{"compound": "PbZnOTe", "space_group": "P6_3mc", "method": "MACE-MPA-0 (machine-learned potential)", "remark": "without LO-TO splitting", "highest phonon wavenumber at q = 0 (without LO–TO splitting) [1/cm]": 457}